Calculated properties

Within PET-OMat-S+D3(BJ) (machine-learned potential), NaLi2LaP2 (P-3m1) is found to have an elastic constant C44 of 52.64 GPa, a ν_VRH of 0.174, a polycrystalline longitudinal elastic wave velocity v_l of 5.785 km/s, a S-wave velocity of the polycrystalline material of 3.636 km/s and a θ_D^el of 453.7 K.

A (001)-cut slab of Ti3Ni (about 8 Å thick, with Pt for the outermost Ni) was studied in v2-sregTM, where its DOS near E_F (about ±0.2 eV) equals 1.296 states/eV per atom, its spin polarisation of the electronic states near the Fermi level equals 6.69 % and its largest on-site spin moment equals 0.556 μB.

Nb replacing Zr (NbZr) in ZrPdNiSn (#216) (1 in 8) was studied in DFT (PBEsol) (remark: doubtful), where its substitution energy equals 1.41 eV.

A neutral Sn-on-Sb antisite in Cd2Sn2As3Sb (C2) (32-atom cell) was studied in HSE06 hybrid DFT (remark: doubtful: the moment doesn't fit the electron count, so bands are partly filled on this k-mesh), where its theoretical energy separation between the highest filled and lowest empty states equals 0.000 eV, its net spin magnetisation per cell equals 0.500 μB and its largest on-site spin moment equals 0.155 μB.

Within optB88-vdW, Bi replacing Hf (BiHf) (site 1 of 2) in Hf4TaSe10 (#164) (25% Bi) is found to have a DOS near E_F (about ±0.4 eV) of 0.327 states/eV per atom.

A (001)-oriented surface of Fe4B3 (#15) (7.4 Å film) was studied in SevenNet-l3i5 (machine-learned potential), where its surface formation energy equals 2.99 J m-2.

RbAuS2 (Cmcm) was studied in r2SCAN meta-GGA, where its formation energy per atom equals -0.69 eV/atom.

Within vdW-DF2, a neutral V-on-Li antisite in Li2BaMnV2O8 (P-3) (42-atom cell) is found to have a net spin magnetisation per cell of 19 μB and a largest on-site spin moment of 4.398 μB.

Within r2SCAN-L, a neutral vacancy on the Si sublattice (VSi) (next to 5 Si, 2 Ta and 3 W) in TaWSi4 (#12) (36-atom cell) is found to have a DOS near E_F (about ±0.4 eV) of 0.322 states/eV per atom.

Within HSE06 hybrid DFT, N replacing O (NO) (site 1 of 4) in Ba4Ru3O10 (#64) (1 in 20) is found to have a net spin magnetisation per cell of 5 μB and a largest on-site spin moment of 0.778 μB.

Within r2SCAN meta-GGA, the (100) surface of Hf2Ni2Sn (P42/mnm) (3.5 Å film) is found to have a DOS near E_F (about ±0.4 eV) of 0.968 states/eV per atom.

Within HSE06 hybrid DFT, Zr substituting for Ta in Ta2VO6 (P42/mnm) (1 in 8) (remark: not the ground state; doubtful: it includes the strain energy of another functional's geometry) is found to have a substitution energy of -1.36 eV.